First-principles data

In2O5As in P-1 was studied in r2SCAN, where its per-atom electron population of the occupied As(4p) states equals 1.2, its As 4p-band center vs. VBM (occupied states) equals -5.97 eV, its per-atom electron population of the occupied O(2p) states equals 4.9 and its O 2p-band center vs. VBM (occupied states) equals -3.48 eV.
Within r2SCAN, In4Au3MgBa2 in P-4m2 is found to have an unscreened intraband plasma energy of 4.56 eV, a minimum Drude plasma frequency over polarization directions of 3.89 eV, a lowest volume plasmon energy Ep of 10.18 eV, a LSPR quality factor −ε′/ε″ (λ = 633 nm) of 0.53, a solar absorptance αs (opaque) of 38 % and a VLT (10 nm film) of 36 %.
Within r2SCAN, Ga3RhSc4 in P4/mmm is found to have a mean atomic volume of 18.1 Å3/atom.
Within r2SCAN, CaGeO3 perovskite in Pnma is found to have a slope of Eg versus pressure of 57.2 meV/GPa, a calculated hydrostatic deformation potential of the gap (dE_g/dlnV) of -11.4 eV, a calculated rate of change of the minimum vertical gap with the natural logarithm of volume of -11.6 eV and a bulk modulus −V(∂P/∂V) of 199 GPa. When it is measured, the bulk modulus is 194 GPa (GdFeO3-type perovskite, isothermal, from high-pressure compression).